Q: What does r2SCAN+rVV10 on r2SCAN geometries give for an extra Ni atom in hydrogenated amorphous silicon carbonitride (SiCN:H) with 39% H (charge 0, mean over cells) (remark: not checked against measurements; the glass is a bond-switching model; a saddle is unconfirmed)?
A: The barrier to migrate 10 Å from its lowest site is 1.72 eV.

Q: What does DFT (r2SCAN) give for antipolar orthorhombic (Pbca) Hf0.5Zr0.5O2 with Al on 6.25% of the cation sites and compensating vacancies on 1.56% of the O sites (clamped to the polar phase's (111) plane at 0% biaxial strain, in its own lowest orientation, one quasi-random Hf15Zr15Al2O63 cell) (remark: not checked against measurements)?
A: The shortest edge of the pseudocubic cell is 5.007 Å, the middle edge of the pseudocubic cell is 5.070 Å and the longest edge of the pseudocubic cell is 5.231 Å.

Q: What does optB88-vdW//r2SCAN+rVV10 give for the reaction O-[C4H12NSi]* + Hf(NEtMe)4 → O-Hf(NEtMe)3* + [C4H12NSi]NEtMe (Hf(NEtMe)4 = tetrakis(ethylmethylamido)hafnium) at a full inhibitor layer of bis(dimethylamino)dimethylsilane (bound by SiMe2(NMe2)2 + H* → SiC4H12N* + C2H7N; 2.1 per nm²) on a-SiO₂ with a surface OH coverage of 4.1 per nm² (1.45 nm² cell) (remark: not checked against measurements; one patch of a glass that a learned potential made; the slab has a lower form)?
A: The reaction energy (from the separated reactants to the adsorbed products) is -0.06 eV.

Q: What does r2SCAN with semicore states give for an In atom (bonded to 6 O at 2.09 to 2.38 Å) in non-crystalline InGaZnO₄ formed by cooling at 270 kelvin per picosecond (defect-free, quenched sample 6) (remark: such values missed their lab check, which had only other elements; a learned potential made the glass)?
A: The quadrupole coupling C_Q of ¹¹⁵In is 206 MHz.

Q: What does r2SCAN + spin-orbit coupling + Boltzmann transport with a constant relaxation time give for Ir₅Hf₃B₂ in P4/mbm, #127 (r2SCAN structure) (remark: the same calculation in r2SCAN missed its lab check on Hall coefficients for a constant mean free path; a component's sign depends on the scattering that is assumed; so anisotropic that a polycrystal's value can lie far from the mean; numerically unsure, as it hardly conducts in one direction)?
A: The ordinary weak-field Hall coefficient at 295 K (negative if electron-like) (field along a) is 1.70 ×10⁻¹⁰ m³/C, the ordinary weak-field Hall coefficient at 295 K (negative if electron-like) (field along c) is -101 ×10⁻¹⁰ m³/C and the ordinary weak-field Hall coefficient at 295 K (negative if electron-like) (averaged over directions) is -32.4 ×10⁻¹⁰ m³/C.

Q: What does rev-vdW-DF2//r2SCAN+rVV10 give for the removal of one surface atom as Ru(g) on initially bare Ru(0001), after adsorbing 1.3 Cl per nm² (0.76 nm² cell) (remark: not checked against measurements; an upper bound)?
A: The removal energy (at the easiest site found, with any ligands taken from the surface) is 8.70 eV.

Q: What does RPBE + transition-state theory with r2SCAN vibrations give for interstitial Si in TaSi2 in P6222 (remark: the same calculation in r2SCAN missed its lab check on diffusion in compounds)?
A: The log10 of the defect's own diffusion coefficient in cm²/s at 300 °C (in the basal plane) is -5.8.

Task: estimate the hybrid DFT (HSE06) result for Na_Hf in monoclinic HfO₂ in P2₁/c, #14 (net spin 2 μB at charge +1 and 1 μB at charge 0) (remark: the same atoms are lower as another defect; the host also self-traps holes; such energies were too low in their lab check).
Answer: vertical photoionization energy (hole release from charge +1) 2.19 eV

Q: What does PBEsol ΔSCF on r2SCAN+rVV10 geometries give for a Ge atom (bonded to 3 Cu of the surface) of reacted GeH2 (split into Ge (on Cu) and 2 × H (on Cu)) on clean Cu(111) (coverage 1.14 per nm²) (remark: its lab check passed, but had no case like this; a 3p hole stands in for the 3d one; other products may be lower)?
A: The core-level Ge 3d5/2 binding energy (from the Fermi level, calibrated to one measured line) is 28.51 eV.

Task: estimate the r2SCAN + Boltzmann transport with a constant mean free path result for D024 ZrPt3 in P63/mmc (r2SCAN structure) (remark: not checked against measurements).
Answer: transverse orbital magnetoresistance Δρ/ρ (averaged over three axes, with field times mean free path at 100 T nm) 1.5 %, transverse orbital magnetoresistance Δρ/ρ (averaged over three axes, with field times mean free path at 1000 T nm) 62 %, longitudinal orbital magnetoresistance Δρ/ρ (averaged over three axes, with field times mean free path at 100 T nm) 0.32 % and longitudinal orbital magnetoresistance Δρ/ρ (averaged over three axes, with field times mean free path at 1000 T nm) 5.9 %

Task: estimate the CCSD(T)//ωB97X-D3(BJ) result for gaseous Sb(NH2) (name: amidoantimony) (remark: not checked against measurements).
Answer: anion vertical detachment energy 0.97 eV

Task: estimate the r2SCAN+rVV10//rev-vdW-DF2 result for CH₃CO* on Si-terminated IrSi(011) (setting with b < a < c) (remark: the same calculation in rev-vdW-DF2 missed its lab check).
Answer: formation energy (against CH4(g), H2O(g) and H2(g)) 1.19 eV

Q: What does r2SCAN+rVV10 give for the band of the rock of NH2 bonded to Si (mixed with the bend of OH bonded to Si; the lower in wavenumber of 2 such; one mode per cell) on amorphous Si₂N₂O with 1.7 NH₂/nm², 3.4 OH/nm² and 3.4 NH/nm² (1.2 nm² cell) (remark: such values missed their lab check in r2SCAN+rVV10; one small patch, and a learned potential made the glass)?
A: The harmonic wavenumber is 855 cm-1.

Task: estimate the r2SCAN+rVV10 result for the reaction O-[C4H12NSi]* + MoCl5 → O-MoCl4* + [C4H12NSi]Cl* at a full inhibitor layer of bis(dimethylamino)dimethylsilane (bound by SiMe2(NMe2)2 + H* → SiC4H12N* + C2H7N; 2.0 per nm²) on a-TiO₂ with a surface OH coverage of 4.1 per nm² (1.46 nm² cell) (remark: not checked against measurements; one patch of a glass that a learned potential made; the adsorbed precursor is ionized, so this holds only at about one per cell).
Answer: activation barrier (from the adsorbed state) 0.98 eV

Q: What does PBEsol + Boltzmann transport with a constant relaxation time give for Ca5Ag3 in I4/mcm (r2SCAN structure) (remark: the same calculation in r2SCAN missed its lab check on Hall coefficients for a constant mean free path)?
A: The ordinary weak-field Hall coefficient at 295 K (negative if electron-like) (field along a) is -8.79 ×10⁻¹⁰ m³/C, the ordinary weak-field Hall coefficient at 295 K (negative if electron-like) (field along c) is -4.69 ×10⁻¹⁰ m³/C and the ordinary weak-field Hall coefficient at 295 K (negative if electron-like) (averaged over directions) is -7.43 ×10⁻¹⁰ m³/C.

Task: estimate the HSE06 on r2SCAN+rVV10 geometries result for lutetium-doped wurtzite Ga₀.₇₅Sc₀.₂₅N (8.33% of cation sites) (stress-free, one quasi-random Ga32Sc12Lu4N48 cell, uniform polarization reversal through the layered hexagonal structure) (remark: not checked against measurements).
Answer: switching barrier 222.7 meV per formula unit